hexagonal In3PtSn2Sr3 (P-62m) was studied in LDA (remark: doubtful: it includes the strain energy of another functional's geometry), where its formation energy equals -0.65 eV atom⁻¹.

tetragonal SrHfO3 (I4/mcm) was studied in DD-PBE0, where its calculated largest E_g near the Fermi energy equals 6.145 eV and its calculated HOMO-LUMO gap equals 6.145 eV. In the lab, SrHfO3 (cubic perovskite, Pm-3m) shows a band gap of 6.1 eV.

Within v2-sregTM, a Mg-for-In substitution in trigonal AgInZn (P3m1) (on 1 of 9 sublattice sites) (remark: doubtful) is found to have a DOS within ~0.4 eV of E_F of 0.305 states/eV per atom.

A neutral Te interstitial in orthorhombic HgTe4Zn3 (Pmm2) (supercell of 32 atoms) was studied in DD-r2SCANH, where its calculated largest E_g near the Fermi energy equals 1.517 eV and its calculated HOMO-LUMO gap equals 1.517 eV.

A neutral F interstitial in LiVF4 (Cmmm) (24-atom cell) was studied in r2SCAN, where its DOS within ~0.4 eV of E_F equals 0.226 states/eV per atom, its spin polarisation in the vicinity of the Fermi level equals 100 %, its net spin magnetization integrated over the cell equals 7 Bohr magnetons and its largest local spin magnetic moment μ_spin equals 1.721 Bohr magnetons.

Within optPBE-vdW, YLuInSc3Pd6 (Imm2) is found to have an atomic volume of 19.2 Å^3/atom.

Within r2SCAN, an In-for-Sr substitution (8-fold site) in monoclinic GeO4Sr2 (P21/c) (on 1 of 8 sublattice sites) is found to have a ΔE_sub of 5.50 eV.

The (010) surface of V4Pd (Fmmm) (4.2 Å film) was studied in PBEsol+DMFT, where its largest persistent d-electron local moment in the paramagnet equals 0.377 Bohr magnetons, its largest instantaneous d-shell magnetic moment equals 2.000 Bohr magnetons and its effective mass enhancement equals 1.371.

NiV2S4 (C2/m) was studied in HSEsol, where its DOS within ~0.2 eV of E_F equals 0.364 states/eV per atom.

A (110) slab of monoclinic NiPtSb4 (P2/m) (film thickness 9.5 Å) was studied in r2SCAN, where its mean nearest-neighbor separation equals 2.510 Å, its vertical distance between the film's topmost and bottommost nuclei equals 7.538 Å and its shortest interatomic contact equals 2.441 Å.

A (100) slab of tetragonal GeHfO4 (P-421m) (film thickness 11.6 Å) was studied in HISS, where its calculated minimum direct energy gap equals 5.843 eV.

Within r2SCAN, neutral Pd on the In site (next to 3 Au and 6 Pd) in trigonal AuIn2NiPd (P3m1) (supercell of 30 atoms) is found to have a DOS within ~0.4 eV of E_F of 0.467 states/eV per atom.

Within r2SCAN, S substituting for B (site 2 of 3) in YB4 (P4/mbm) (6.25% S) is found to have a DOS within ~0.4 eV of E_F of 0.155 states/eV per atom.

A (10-10) slab of hexagonal Ca3Ge2In3Ir (P-62m) (film thickness 6.3 Å) was studied in optB88-vdW, where its workfunction equals 3.17 eV.

Within PBEsol+DMFT, tetragonal Ag2NiO2Se2Sr2 (I4/mmm) is found to have a largest persistent d-electron local moment in the paramagnet of 1.645 Bohr magnetons and a largest instantaneous d-shell magnetic moment of 1.733 Bohr magnetons.

Within r2SCAN, a Ta-for-Nb substitution in tetragonal FeNbNi2 (I4/mmm) (on 1 of 9 sublattice sites) is found to have a ΔE_sub of -0.19 eV.